DFT results

With DFT (PBEsol), we obtain for orthorhombic Al$_{3}$BAs$_{3}$Sb in Amm2 (remark: doubtful) a mean electron effective mass of 0.19 m_e.